Cr2SiB2 (010) in Cmmm, #65 (no spin) was studied in DFT-r2SCAN, where its work function equals 4.76 eV.
Co2FeY2 (021) in Cmce, #64 was studied in DFT-r2SCAN, where its work function equals 2.75 eV.